Computed values

HSE predicts that NaGaH2 (space group P3_121, No. 152) has a calculated E_g (direct) of 2.69 eV.